Computed values

We ran HSE06 ΔSCF on r2SCAN+rVV10 geometries on a C atom (in a molecule with no bond to the surface; bonded to 4 C) of intact adsorbed dicobalt hexacarbonyl tert-butylacetylene on SiO₂ (amorphous, Si-CH₃ coverage 4.1 nm⁻²) (coverage 0.69 per nm²) (remark: not checked against measurements; one small patch, and a learned potential made the glass) and found that its core-level C 1s binding-energy shift (relative to C bonded to 4 C in gaseous CCTBA) is -0.95 eV.
We ran PBEsol ΔSCF on r2SCAN+rVV10 geometries on a C atom (bonded to 3 H and C; one of 4 alike) of intact adsorbed Si(OEt)4 on amorphous InGaZnO4 with 6.9 OH per nm² (coverage 0.86 per nm²) (remark: not checked against measurements; one small patch, and a learned potential made the glass; the surface is metastable, as it has a lower form; partly dissociated, with a bond stretched by over 18%; a bond of the surface opens) and found that its core-level C 1s binding-energy shift (relative to C bonded to 3 H and C in gaseous Si(OEt)4) is -1.07 eV.
When a C atom (in C11H13Hf; bonded to 3 H and Hf) of reacted HfCp2Me2 (split into C11H13Hf (on O) and CH3 (on Ru)) on Ru(0001), with a quarter layer of O in hcp hollows (2×2) (coverage 0.99 per nm²) is calculated with r2SCAN ΔSCF on r2SCAN+rVV10 geometries (remark: not checked against measurements; other products may be lower), the core-level C 1s binding-energy shift (relative to C bonded to 3 H and Hf in gaseous HfCp2Me2, after adding the adsorbate-free surface's work function) is -0.57 eV, the initial-state part of the C 1s shift (relative to C bonded to 3 H and Hf in gaseous HfCp2Me2, after adding the adsorbate-free surface's work function) is 1.36 eV and the final-state (screening) part of the C 1s shift (relative to C bonded to 3 H and Hf in gaseous HfCp2Me2, after adding the adsorbate-free surface's work function) is -1.93 eV.
When a C atom (bonded to 3 H and N; one of 8 alike) of intact adsorbed Zr(NMe2)4 on adsorbate-free Rh(111) (coverage 1.01 per nm²) is calculated with RPBE ΔSCF on r2SCAN+rVV10 geometries (remark: not checked against measurements), the core-level C 1s binding-energy shift (relative to C bonded to 3 H and N in gaseous Zr(NMe2)4, after adding the adsorbate-free surface's work function) is -0.45 eV.
We ran RPBE ΔSCF on r2SCAN+rVV10 geometries on a C atom (bonded to 3 H and C) of intact adsorbed Pt(MeCp)Me3 on Ir(111)-(2×2) with 0.25 ML of O in fcc sites (coverage 0.98 per nm²) (remark: not checked against measurements) and found that its core-level C 1s binding-energy shift (relative to C bonded to 3 H and C in gaseous Pt(MeCp)Me3, after adding the adsorbate-free surface's work function) is -0.10 eV.
When a C atom (bonded to 3 H and N; one of 2 alike) of intact adsorbed 1,3-dimethylimidazol-2-ylidene on adsorbate-free Mo(110) (coverage 0.89 per nm²) is calculated with r2SCAN ΔSCF on r2SCAN+rVV10 geometries (remark: not checked against measurements), the core-level C 1s binding-energy shift (relative to C bonded to 3 H and N in gaseous IMe, after adding the adsorbate-free surface's work function) is -1.02 eV, the initial-state part of the C 1s shift (relative to C bonded to 3 H and N in gaseous IMe, after adding the adsorbate-free surface's work function) is 1.41 eV and the final-state (screening) part of the C 1s shift (relative to C bonded to 3 H and N in gaseous IMe, after adding the adsorbate-free surface's work function) is -2.43 eV.
We ran r2SCAN ΔSCF on r2SCAN+rVV10 geometries on a C atom (in C4H10AlO; bonded to H, O and 2 C) of the adsorbed product of the step O-H* + AlMe2(OiPr) → O-AlMe(OiPr)* + CH4 on hydroxylated α-Al2O3(0001), with 15.3 bridging OH per nm² (coverage 0.73 per nm²) (remark: not checked against measurements; the product may have lower forms) and found that its core-level C 1s binding-energy shift (relative to C bonded to H, O and 2 C in gaseous AlMe2(OiPr)) is -1.45 eV, its initial-state part of the C 1s shift (relative to C bonded to H, O and 2 C in gaseous AlMe2(OiPr)) is -0.71 eV and its final-state (screening) part of the C 1s shift (relative to C bonded to H, O and 2 C in gaseous AlMe2(OiPr)) is -0.74 eV.
When a C atom (bonded to 2 H, N and C; one of 4 alike) of intact adsorbed Zr(NEtMe)4 on pristine MgO (100) facet (coverage 0.71 per nm²) is calculated with PBEsol ΔSCF on r2SCAN+rVV10 geometries (remark: not checked against measurements), the core-level C 1s binding-energy shift (relative to C bonded to 2 H, N and C in gaseous Zr(NEtMe)4) is -0.69 eV.
We ran HSE06 ΔSCF on r2SCAN geometries on Bi on Si's site next to C on Si's site in diamond cubic Si (Fd-3m) (charge +1, atom: C with 3 Si at 1.99 Å and 1 Bi at 2.40 Å, part of the defect) (remark: such values missed their lab check; one k-point can split like atoms by about 0.3 eV) and found that its core-level C 1s binding-energy shift (relative to C on Si's site at charge 0) is 0.30 eV.
When a C atom (in C5HF6O2; bonded to O and 2 C; one of 2 alike) of reacted hexafluoroacetylacetone (enol) (split into C5HF6O2 (on Hf) and H (on O)) on amorphous HfO₂ surface with OH at an areal density of 6.7 nm⁻² (coverage 0.84 per nm²) is calculated with HSE06 ΔSCF on r2SCAN+rVV10 geometries (remark: not checked against measurements; one small patch, and a learned potential made the glass; other products may be lower; less sure, as electrons probably drifted into a level that the hole pulls down), the core-level C 1s binding-energy shift (relative to C bonded to O and 2 C in gaseous Hhfac, 1.23, 1.43 and 1.54 Å from its heavy neighbours) is -2.47 eV.
When a C atom (bonded to 3 H and Al; one of 2 alike) of intact adsorbed AlMe2Cl on β-Si3N4(0001) with 6.0 NH2 and 6.0 NH per nm² (coverage 0.67 per nm²) is calculated with PBEsol ΔSCF on r2SCAN+rVV10 geometries (remark: not checked against measurements), the core-level C 1s binding-energy shift (relative to C bonded to 3 H and Al in gaseous AlMe2Cl) is -2.73 eV.
When the hydrogen interstitial adjacent to a phosphorus dopant on a silicon site in 4H-SiC (No. 186) (4H polytype, charge 0, on the Si site with 4 C at 1.89 to 1.90 Å, atom: C with 3 Si at 1.90 to 1.91 Å and 1 P at 1.98 Å, 2.0 Å from the defect) is calculated with HSE06 ΔSCF on r2SCAN geometries (remark: such values missed their lab check), the core-level C 1s binding-energy shift (relative to the same site in the perfect crystal) is 0.18 eV and the core-level C 1s binding-energy shift (relative to the mean over C's sites in the perfect crystal) is 0.21 eV.
We ran HSE06 ΔSCF on r2SCAN+rVV10 geometries on a C atom (in C7H11HfN; bonded to H, 2 C and Hf; one of 5 alike) of the adsorbed product of the step O-H* + O-Hf(C5H5)(NMe2)2* → (O)2Hf(C5H5)(NMe2)* + HNMe2 (earlier: HfCp(NMe2)3 binds at O-H and loses NMe2 as HNMe2) on surface-hydroxylated m-ZrO₂(1̄11) (4.5 OH_br/nm²) (coverage 0.75 per nm²) (remark: not checked against measurements; the product may have lower forms) and found that its core-level C 1s binding-energy shift (relative to C bonded to H, 2 C and Hf in gaseous HfCp(NMe2)3) is -0.40 eV.